Computed values

At the hybrid DFT (HSE06) level, NaPb2CrCl8 (space group P2/m) shows a computed electronic band gap of 3.0 eV.
According to r²SCAN+rVV10 shifted to the HSE06 gap, FrOsCl$_{6}$ (space group C2/c, #15) has a principal refractive index at 589 nm (axis inclined 26° to c) of 2.29, a principal refractive index at 589 nm (20° from a) of 2.36 and a real part of the refractive index at 589 nm with the electric field 14° off the b axis of 2.44.
At the r²SCAN+U+rVV10 level, alpha-FeSO$_{3}$·3H$_{2}$O shows a slope of E$_{g}$ versus pressure of -13.6 meV/GPa, a computed slope of E$_{g}$ versus the natural logarithm of volume of 0.53 eV, a computed slope of the minimum direct gap vs. ln(V/V$_{0}$) of 0.31 eV, a d ln M/d ln V of 0.01 and a bulk modulus B of 38.9 GPa.
At the r²SCAN+U level, CaMg$_{6}$VO$_{8}$ (space group P4/mmm, #123) shows a volume per atom of 10 Å^3/atom.
At the r²SCAN+U level, V$_{2}$O$_{3}$F (space group Imma, #74) shows an electron effective mass m* of 1.30 m₀.
According to DFT (r2SCAN), Zr2MnOs3 (space group R-3m) has a real relative permittivity (n² − k²) at 633 nm of 0.07 and an imaginary permittivity ε″ at 633 nm of 32.
At the DFT (r2SCAN) level, Rh2SbAs (space group Pmn21) shows a V$_{zz}$ at the Sb nucleus of -14.5 ×10²¹ V/m², an EFG asymmetry parameter η at the Sb site of 0.63, a Sb quadrupolar coupling magnitude of 191 MHz, a highest ν$_{NQR}$(Sb) of 53.7 MHz, a V$_{zz}$ at the As nucleus of 8.98 ×10²¹ V/m² and an EFG asymmetry parameter η at the As site of 0.58.
According to DFT (r2SCAN), Li4US4 (space group C2/m, No. 12) has an electron effective mass m* of 13.00 m₀.
At the r²SCAN+rVV10 level, CaTmInCl$_{6}$ (space group P$\bar{3}$1c, #163) shows a volume per atom of 30 Å^3/atom.
At the DFT (r2SCAN) level, Ba2Au3Sn5 (space group C2/c) shows a 5d-projected local density of states at the Fermi level per eV per barium atom of 0.23, a 5d-projected local density of states at the Fermi level per eV per gold atom of 0.068, a 5s-projected local density of states at the Fermi level per eV per tin atom of 0.038 and a 5p-projected local density of states at the Fermi level per eV per tin atom of 0.30.
At the DFT (r2SCAN) level, Hf$_{3}$Zr (space group Imm2, #44) shows a compression modulus of 107 GPa.
At the DFT (r2SCAN) level, TiNb2O7 (space group P1) shows a compression modulus of 167 GPa.
According to r²SCAN+rVV10, Cd$_{3}$PAt$_{3}$ (space group Pm, #6) has a computed electronic band gap of 1.3 eV.
According to r²SCAN+rVV10, Cd$_{4}$MnTe$_{5}$ (space group I$\bar{4}$, #82) has a mean Cd Bader volume of 24.5 Å3, a mean Mn Bader volume of 17.5 Å3 and a mean Te Bader volume of 44.6 Å3.
According to DFT (r2SCAN), Hf$_{2}$Co$_{3}$Si$_{4}$ (space group Cmce, #64) has a computed E$_{gap}$ with SO coupling of 0.00 eV.
At the r²SCAN+rVV10 level, CdInSbTe (space group R3m, #160) shows an occupied Te 5p band center relative to the valence band maximum of -2.49 eV.
At the DFT (r2SCAN) level, BaCaB12 (space group Fm-3m) shows a G of 120 GPa, a Young modulus of 285 GPa, a Poisson ratio (ν) of 0.19, a mass density of 3.43 g/cc, a bulk modulus B of 153 GPa and a universal elastic anisotropy index of 1.0.
According to DFT (r2SCAN), Sc$_{2}$TiPtN (space group P4/mmm, #123) has a wavelength of the reflectance dip of 500 nm and a reflectivity at the bottom of the spectral dip of 39 %.
At the DFT (r2SCAN) level, Pd3Au (space group I4/mmm) shows an interband contribution to ε$_{2}$ at 3 eV of 9.9 and an interband contribution to ε$_{2}$ at 5 eV of 4.9.
According to DFT (r2SCAN), Al$_{3}$Si (space group Pm$\bar{3}$m, #221) has a CIELAB lightness of 96, an a* (CIELAB colour) of -2, a color parameter b* of -1 and a CIE 1976 a,b chroma of 2.
According to DFT (r2SCAN), the 193Ir Mössbauer resonance in Sc$_{2}$IrGa$_{2}$ (space group P4/mbm, #127) has an Ir Mössbauer shift δ (w.r.t. Ir metal) of 0.03 mm/s.
At the r²SCAN+rVV10 level, Rh4InBi12 (space group Im-3) shows a mean Rh Bader volume of 20.2 Å3, a mean In Bader volume of 27.5 Å3 and a mean Bi Bader volume of 29.0 Å3.
According to r²SCAN+rVV10, MgGa$_{2}$Te$_{2}$Se$_{2}$ (space group C2, #5) has a ΔE$_{f}$ of -0.7 eV/atom.
According to DFT (r2SCAN), Ti$_{2}$Ir$_{3}$In$_{2}$ (space group R$\bar{3}$m, #166) has an In quadrupolar coupling magnitude of 119 MHz and a highest ν$_{NQR}$(In) of 19.9 MHz.
At the DFT (r2SCAN) level, BaSi$_{2}$O$_{2}$N$_{2}$ (space group Cmc2$_{1}$, #36) shows an E(VB) − E(VB−1) of 0.22 eV.
According to DFT (r2SCAN), ScRh$_{2}$Si$_{3}$ (space group I4/mmm, #139) (remark: metallic, and in good metals electrons carry most of the heat) has a bulk modulus divided by modulus of rigidity of 2.51, a longitudinal sound velocity v$_{L}$ of 6.52 km s⁻¹, a transverse acoustic velocity of 3.33 km s⁻¹, an average elastic wave velocity v$_{m}$ of 3.73 km s⁻¹, a T$_{D}$ of 441 K and a theoretical minimum κ$_{L}$ of 1.2 W/mK.
At the DFT (r2SCAN) level, Sc5Mg2Fe2 (space group Cmce) shows a local magnetic moment on Fe of 2.03 Bohr magnetons.
According to DFT (r2SCAN), NaSrMg2F7 (space group Imma) has a ΔE$_{f}$ of -3.8 eV/atom.
According to DFT (r2SCAN), Nb$_{2}$Mo$_{2}$C$_{3}$ (space group C2/m, #12) has an absorptive part ε$_{2}$ of the interband dielectric function averaged from 800 to 2500 nm of 41.
According to r²SCAN+rVV10, Ag(PF$_{6}$)$_{2}$ (space group P$\bar{1}$, #2) has a net magnetic moment μ of 0.1 Bohr magnetons per atom.
According to DFT (r2SCAN), AgAuZn5 (space group Imma) has a CIELAB lightness of 85, an a* (CIELAB colour) of -2, a color parameter b* of -4 and a CIE 1976 a,b chroma of 4.
At the DFT (r2SCAN) level, Rb$_{2}$(AsF$_{6}$)F$_{2}$ (space group C2/m, #12) shows a volume per atom of 19 Å^3/atom.